{"compound": "C6H12Se2", "space_group": "P-1", "method": "HSE06+D3", "theoretical direct band gap [eV]": 2.922}
{"compound": "Mn2CrGeS6", "space_group": "R3", "method": "r2SCAN", "total magnetic moment per atom [Bohr magnetons per atom]": 1.04}
{"compound": "Ga2InNi6", "space_group": "C2/m", "method": "PET-OMat-S (machine-learned potential)", "formation energy per atom [eV per atom]": -0.15}
{"compound": "Pb2SSe3Zn2", "space_group": "P3m1", "method": "SOGGA11", "theoretical direct band gap [eV]": 1.841}
{"compound": "Ba3O4Zn", "space_group": "Amm2", "method": "MACE-MPA-0 (machine-learned potential)", "remark": "without LO-TO splitting", "highest Γ-point phonon frequency [cm-1]": 443}
{"compound": "InAlTeSe2", "space_group": "Cm", "method": "HSE06+D3(BJ)", "theoretical bandgap [eV]": 0.98}
{"compound": "scandium orthoarsenate (ScAsO4)", "space_group": "P2_1/c", "method": "TASK", "hole effective mass (harmonic mean over directions) [m₀]": 2.073}
{"compound": "CuLi2S4Sb", "space_group": "Pc", "method": "CHGNet 0.3.0 (machine-learned potential)", "cell volume per atom [Å³/atom]": 21.4}